DFT results

According to SevenNet-l3i5 (machine-learned potential), ordered Ta0.5Nb0.5Zn3 [Pmm2] has an energy of mixing from TaZn3 and NbZn3 in the P-6m2 structure of -1.398 meV/atom.